rev-vdW-DF2 gives the decomposition of surface-bound SiH₂Cl to surface-bound SiH₂ and chlorine adatom on Mo(111) (remark: not checked against measurements) a reaction energy (each species adsorbed separately) of -0.74 eV.
r2SCAN+rVV10 predicts that the reaction Mo(C6H6)(C6H6·H)* + H2 → MoH(C6H6)(C6H6·H)* + H* (with that H on an atom that held the fragment, and then MoC12H14 leaves to the gas) on amorphous SiO2 with 4.1 OH per nm², carrying the product of O-H* + Mo(C6H6)2 → O-Mo(C6H6)(C6H6·H)* (1.45 nm² supercell) (remark: not checked against measurements; one patch of a glass that a learned potential made; the precursor's own reaction is doubtful; the slab has a lower form) has a reaction energy (from the separated reactants to the adsorbed products) of -0.12 eV, a reaction energy (from the separated reactants to the separated products) of 1.17 eV and a desorption energy of the gaseous product of 1.28 eV.
optB88-vdW//r2SCAN+rVV10 gives the reaction [S]* + HfCl4 → Cl* + [S]HfCl3* at a full inhibitor layer of benzenethiol (bound by PhSH → C6H5* + S* + ½ H2; 1.9 per nm²) on bare Ru(0001) slab (1.57 nm² supercell) (remark: not checked against measurements) a reaction energy (from the separated reactants to the adsorbed products) of -0.42 eV.
RPBE//rev-vdW-DF2 predicts that the splitting of surface-bound MoF into adsorbed molybdenum and fluorine atoms on Si-terminated Mo₃Si(110) (remark: this method puts whole depositions too far uphill) has a reaction energy (each species adsorbed separately) of 0.49 eV.